We ran scalar-relativistic PBE0 on a homonuclear pair of neutral lutetium atoms in isolation (lowest-lying state found, classical elastic scattering, repulsive part of the interaction, vs. relative kinetic energy) (remark: not checked against measurements) and found that its transport cross section at 100 eV is 5.08 Å², its transport cross section at 300 eV is 3.37 Å², its transport cross section at 1000 eV is 2.05 Å² and its transport cross section at 3000 eV is 1.22 Å².